Simulation summary

| Compound | Symmetry | System | Functional | Remark | Result |
|---|---|---|---|---|---|
| beta-Si3N4 | P63/m | Cr on Si's site, charge 0, spin 1, about Cs symmetry, nucleus: Si with 4 N at 1.73 Å, 3.04 Å from the atom with the most spin | DD-PBE0 on HSE06 geometries | - | spin density integrated over the atom's Voronoi cell 0.004 electrons |
| amorphous indium gallium oxide with an atomic In:Ga ratio of 1:1 | - | In atom (bonded to 6 O at 2.10 to 2.31 Å), defect-free, quenched sample 2 | HSE06 on r²SCAN geometries | such values missed their lab check, which had only other elements; a learned potential made the glass | ¹¹⁵In quadrupolar coupling constant C_Q 221 MHz |
| HgI2-type ZnCl2 | - | - | RPBE//rev-vdW-DF2 | not checked against measurements; has imaginary modes | harmonic-phonon reaction free energy for formation from solid Zn and Cl2 gas (200 °C, 1 bar) -0.844 eV atom⁻¹; harmonic-phonon reaction free energy for formation from solid Zn and Cl2 gas (300 °C, 1 bar) -0.792 eV atom⁻¹; harmonic-phonon reaction free energy for formation from solid Zn and Cl2 gas (400 °C, 1 bar) -0.741 eV atom⁻¹ |
| individual Ru atom on a free-standing 1H-MoSe2 membrane with a hole of one Mo atom and the six Se atoms bonded to it | - | - | RPBE on r²SCAN+rVV10 geometries | the same calculation in r2SCAN+rVV10 missed its lab check; includes a lasting relaxation of the sheet; the empty opening is metastable | ETS (through-sheet penetration, free atom = 0) -5.63 eV; ΔETS for passing through the sheet (ref. adatom on pristine sheet) -3.72 eV |
| elementary step SiHF2* + * → SiF2* + H* on CoSi2(111) with Si termination | - | - | harmonic transition-state theory on r²SCAN+rVV10//rev-vdW-DF2 | the same calculation in rev-vdW-DF2 missed its lab check on barriers | log10 of the forward rate constant in s⁻¹ at 200 °C 10.6; log10 of the forward rate constant in s⁻¹ at 300 °C 10.9; log10 of the forward rate constant in s⁻¹ at 400 °C 11.1; log10 of the backward rate constant in site⁻¹ s⁻¹ at 300 °C and unit coverages 7.9 |
| niobium phosphide NbP | #109 | unsupported nanowire of diameter 0.93 nm with its axis along [110], made, 20 atoms per repeat, as Nb10P10 | r2SCAN | - | broken-bond fraction of the ideal bulk-truncated structure (bulk bonds ≤ 3.06 Å) 23 %; share of atoms with fewer nearest neighbours than in the bulk (ideal cut) 70 % |
| gaseous Ta(O)H2⁻ | - | singlet, anion of: dihydridooxotantalum | ωB97M-V//ωB97X-D3(BJ) | a ground state's spin is unsure; spin-contaminated | singlet–triplet electronic energy gap (ET − ES) 0.01 eV |
| vanadium chloride VCl5 | #2 | - | optB88-vdW//rev-vdW-DF2 | not checked against measurements; has imaginary modes | E_f -1.25 eV atom⁻¹ |